Simulation summary

- cubic Au<sub>3</sub>NbTe<sub>4</sub> (P-43m): r2SCAN+rVV10 atomic volume 29.9 Å³/atom
- orthorhombic Ca<sub>6</sub>MgCu<sub>2</sub> (Immm): r²SCAN heat of formation -0.05 eV atom⁻¹
- triclinic K<sub>2</sub>Co<sub>3</sub>O<sub>6</sub> (P1): r2SCAN+U+rVV10 atomic volume 13.4 Å³/atom
- Li2CuInAs2 (I-42d): r2SCAN+rVV10 total magnetic moment per atom 0.00 μB per atom
- trigonal Mg<sub>3</sub>Cl<sub>5</sub>F (P31m): r2SCAN+rVV10 total magnetic moment per atom 0.00 μB per atom
- monoclinic K<sub>4</sub>Cr<sub>5</sub>Se<sub>7</sub>S<sub>3</sub> (Cm): r²SCAN (remark: the magnetic order is undecided) total magnetic moment per atom 0.74 μB per atom
- B2 RbBr: DD-RSH-CAM with spin-orbit coupling theoretical lowest direct band-to-band transition energy minus band gap in DD-RSH-CAM 0.02 eV
- Mn6Ir2N (P4/mmm): r²SCAN theoretical density 10.36 g/cm^3, E<sub>coh</sub> per atom 4.71 eV atom⁻¹, DOS at the Fermi level 0.386 per eV per atom
- tetragonal RbKLi<sub>2</sub>O<sub>2</sub> (P4/nmm): r²SCAN shear modulus of elasticity 21 GPa, Young's modulus 51 GPa
- tetragonal ThCo<sub>2</sub>Si<sub>2</sub> (I4/mmm): r²SCAN shear modulus of elasticity 92 GPa, Young's modulus 232 GPa
- tetragonal LuBi<sub>2</sub>O<sub>4</sub>Br (P4/mmm): an optimally tuned hybrid with spin-orbit coupling theoretical band gap 2.76 eV
- triclinic Bi<sub>9</sub>O<sub>8</sub>Cl<sub>11</sub> (P-1), spin-paired calculation: r2SCAN+rVV10 shear modulus of elasticity 19 GPa, Young's modulus 48.4 GPa
- rhombohedral GdScF<sub>6</sub> (R-3): r2SCAN+rVV10 largest atomic magnetic moment 6.84 μB, μ<sub>0M</sub> 0.66 T, E(lowest non-FM order) − E(FM) 0.0 meV per magnetic atom
- trigonal Li<sub>2</sub>PrMg<sub>3</sub>Bi<sub>4</sub> (P-3m1): r²SCAN atomic volume 28.2 Å³/atom
- trigonal CsBeCl<sub>3</sub> (P3<sub>1</sub>): r2SCAN+rVV10 heat of formation -2.01 eV atom⁻¹
- orthorhombic NiCoOF<sub>3</sub> (Pmn2<sub>1</sub>): r2SCAN+U E(lowest non-FM order) − E(FM) -142 meV per magnetic atom
- KCd4P3 (P4/mmm): r²SCAN theoretical density 4.84 g/cm^3, E<sub>coh</sub> per atom 2.17 eV atom⁻¹
- rhombohedral LaGdAl<sub>2</sub>O<sub>6</sub> (R32): r²SCAN heat of formation -3.58 eV atom⁻¹
- brucite-type Fe(OH)<sub>2</sub>: r2SCAN+U+rVV10 theoretical band gap 2.33 eV
- CaEuSi4 (P-3m1): r²SCAN heat of formation -0.46 eV atom⁻¹
- cubic TiFeCoSi (F-43m): r²SCAN heat of formation -0.57 eV atom⁻¹
- hexagonal HfTiB<sub>4</sub> (P6/mmm): r²SCAN atomic volume 9.2 Å³/atom
- orthorhombic UReB<sub>4</sub> (Cmmm), spin-paired calculation: r²SCAN shear modulus of elasticity 224 GPa, Young's modulus 532 GPa
- UNBr (P4/nmm): HSE06+D3 theoretical min. direct gap 1.09 eV, theoretical density 9.82 g/cm^3
- orthorhombic Y<sub>3</sub>Os (Pnma): r²SCAN atomic volume 26.9 Å³/atom
- cubic MgAl<sub>2</sub>S<sub>4</sub> (Fd-3m): HSEsol total magnetic moment per atom 0.00 μB per atom
- tetragonal ArTl<sub>2</sub>PdF<sub>6</sub> (I4/mmm): HSE06 theoretical band gap 2.94 eV
- monoclinic RbSiF<sub>5</sub> (Pc): PBE0 theoretical band gap 10.26 eV
- antiperovskite Ca3PbO (Pm-3m): r²SCAN shear modulus of elasticity 50.4 GPa, Young's modulus 117 GPa
- orthorhombic CaBiO<sub>2</sub>I (Cmmm): r2SCAN+rVV10 heat of formation -2.04 eV atom⁻¹
- cubic Rb<sub>2</sub>KCrF<sub>6</sub> (Fm-3m): PBE theoretical density 3.46 g/cm^3, energy relative to competing phases -12 meV per atom, E<sub>coh</sub> per atom 4.17 eV atom⁻¹
- orthorhombic Cm<sub>3</sub>NiPd<sub>2</sub> (Cmcm): r²SCAN theoretical density 12.60 g/cm^3, energy relative to competing phases 6 meV per atom, E<sub>coh</sub> per atom 4.67 eV atom⁻¹, DOS at the Fermi level 0.59 per eV per atom